Computed values

crystal & space group & case & method & remark & result & observed \\
\hline
AcPd2Tl & Pmma & - & DFT (r2SCAN) & - & G 26 GPa; Young's modulus (Y) 70 GPa & - \\
orthorhombic TaMo$_{3}$ & Immm & - & DFT (r2SCAN) & - & V/N 16.1 Å^3/atom & - \\
monoclinic AgAuTe$_{4}$ & P2/c & - & DFT (r2SCAN) & - & energy width of the hyperbolic regime 0.00 eV; CIE 1976 a,b chroma 5.1; CIELAB lightness 80; a* -3; yellowness (b*) 4; planar-surface α$_{s}$ 45 % & - \\
L21 Co$_{2}$MnGe & - & - & OFR2 & - & density 9.01 g/cm³; N(E$_{F}$) 0.32 per eV per atom & - \\
HfTiN2 & P63/mmc & - & DFT (r2SCAN) & - & formation energy -1.90 eV per atom & - \\
SnO2 & P3121 & - & hybrid DFT (HSE06) & - & static relative permittivity 6.2 & SnO2 (cassiterite, P42/mnm): static permittivity = 14 (natural mineral, dielectric-liquid separation method) \\
tetragonal Ta$_{5}$GeB$_{2}$ & I4/mcm & - & G₀W₀@r2SCAN & - & excited-electron lifetime at 2 eV from one-shot GW 13.2 fs; λ$_{IMFP}$ of electrons at an energy of 2 eV (G0W0) 6.2 nm; λ$_{IMFP}$ of electrons at an energy of 5 eV (G0W0) 0.8 nm; τ$_{h}$ at 2 eV (G₀W₀) 7.6 fs; G0W0 hole inelastic mean free path at 2 eV 1.5 nm & - \\
Ag8Cd & I4/mmm & (411) surface & DFT (r2SCAN) & - & γ$_{surf}$ 0.98 J m-2 & - \\
tetragonal LaCuOTe(103) surface & P4/nmm & - & r2SCAN+rVV10 & - & γ$_{surf}$ 0.85 J m-2 & - \\
orthorhombic Ti$_{2}$PbSi$_{3}$ & Pmmn & - & DFT (r2SCAN) & - & density 6.32 g/cm³; energy above the convex hull of competing phases 328 meV/atom; atomization energy per atom 4.58 eV per atom; N(E$_{F}$) 0.45 per eV per atom & - \\
orthorhombic HfV$_{2}$O$_{6}$ & Pbcn & temperature: 300, mass of: Hf, mass: 50.9 & Boltzmann equation in the hybrid HSE06, with Hf's mass set to 50.9 & without scattering by spins & HSE06 phonon thermal conductivity in the b direction at 300 K from Boltzmann transport theory with one element's mass artificially altered 4.03 W/m·K; κ$_{lat}$,c (300 K, BTE, HSE06, mass substitution on one element) 4.83 W/m·K & - \\
hexagonal SrZnOTe & P6$_{3}$mc & - & DD-r2SCANH with spin-orbit coupling & - & DD-r²SCANH E$_{g}$(min. direct) − E$_{g}$(fundamental) 0.00 eV & - \\